PBEsol run on Al8C3N4 (No. 166), Mg_Al (next to 3 C), 1 in 24 finished: substitution energy = 2.9 eV
PBEsol run on Ta3CN2 (No. 187), Si_C, 25% Si finished: N(E) within ~0.4 eV of EF = 0.325 states/eV per atom
r2SCAN run on hafnium niobium antimonide HfNb2Sb (No. 63), (001) surface, 7.1 Å film finished: N(E) within ~0.2 eV of EF = 0.880 states/eV per atom
LDA run on Nb-Mo compound NbMo4 (No. 87) finished: N(E) within ~0.4 eV of EF = 0.558 states/eV per atom
r2SCAN run on Sc4P3Te (P63/mmc), Se substituting for P (site 1 of 2), 1 in 18 finished: substitution energy = -0.6 eV
rVV10 run on 1T-titanium diselenide, Mo_Ti, 1 in 9 finished: N(E) within ~0.4 eV of EF = 0.441 states/eV per atom, spin polarisation in the vicinity of the Fermi level = 6.64 %, net spin magnetization integrated over the cell = 1.22 Bohr magnetons, max. atomic spin moment ms = 0.861 Bohr magnetons
HSE06 run on Ir-Pd-Zn compound Ir2PdZn4 (No. 139) finished: N(E) within ~0.4 eV of EF = 0.161 states/eV per atom
r2SCAN+rVV10 run on thallium iron bromide TlFeBr3 (No. 62), (001) surface, 15.1 Å film finished: valence band maximum below the vacuum level = 5.0 eV
rSCAN run on FeCdC2O6 (No. 148), B_C, 1 in 8 finished: calculated electronic gap between occupied and empty levels = 0.000 eV
B3LYP run on gadolinium oxide (Gd2O3) (No. 206), In_Gd (site 1 of 2), 1 in 16 finished: calculated largest energy gap near the Fermi level = 4.994 eV, calculated electronic gap between occupied and empty levels = 4.994 eV, net spin magnetization integrated over the cell = 105 Bohr magnetons, max. atomic spin moment ms = 6.914 Bohr magnetons [measured: undoped Gd2O3 (Ia-3): band gap 5.5 eV]
r2SCAN+SOC run on 211 MAX phase AlTa2C, Au_Al, 1 in 8 finished: N(E) within ~0.4 eV of EF = 0.335 states/eV per atom
SG4 run on Cu-In compound Cu5In (No. 189), (10-10) surface, 11.9 Å film (remark: doubtful: it includes the strain energy of another functional's geometry) finished: surface energy σ = 1.8 J/m^2